Computed values

[r²SCAN] La2Ir3Ga (R-3m), neutral V(La) center, supercell size: 24 atoms, reference: pure elements: formation energy = 2.2 eV